Calculated properties

HSE06 predicts that C(O) in monoclinic Ga₂O₃ (charge -1, spin 1/2, on the O site with 3 Ga at a mean 1.87 Å, about Cs symmetry, nucleus: Ga with 1 C at 1.90 Å and 5 O at 1.97 to 2.24 Å, 1.9 Å from the atom with the most spin) (remark: the isotropic part lacks core polarization) has a principal ⁶⁹Ga hyperfine value (smallest in size) of -207 MHz, a principal ⁶⁹Ga hyperfine value (middle in size) of -226 MHz and a principal ⁶⁹Ga hyperfine value (largest in size) of -227 MHz.
HSE06 predicts that a nearest-neighbor Fe(Ga)–Mg(Ga) pair in wurtzite GaN (charge 0, spin 2, about Cs symmetry, nucleus: Ga with 4 N at 1.94 to 1.96 Å, 3.21 Å from the atom with the most spin, mean of 2 alike) (remark: the isotropic part lacks core polarization) has a principal ⁶⁹Ga hyperfine value (smallest in size) of 8.27 MHz, a principal ⁶⁹Ga hyperfine value (middle in size) of 9.18 MHz and a principal ⁶⁹Ga hyperfine value (largest in size) of 12.9 MHz.
HSE06 predicts that a nearest-neighbor N(As)–Si(Ga) pair in zincblende GaAs (charge 0, spin 1/2, about Cs symmetry, nucleus: Ga with 1 N at 2.16 Å and 3 As at 2.50 to 2.51 Å, 3.34 Å from the atom with the most spin, mean of 2 alike) (remark: this charge is never the stable one; probably depends on the cell's size; the isotropic part lacks core polarization) has a principal ⁶⁹Ga hyperfine value (smallest in size) of 574 MHz, a principal ⁶⁹Ga hyperfine value (middle in size) of 575 MHz and a principal ⁶⁹Ga hyperfine value (largest in size) of 596 MHz.